Calculated properties

DFT (r2SCAN) run on HfSiO4 (space group I41/amd, No. 141), Ar in an interstitial position (remark: the guest may have taken a host atom's site) finished: Bader charge of the Ar atom (defect charge +2) = 0.00 e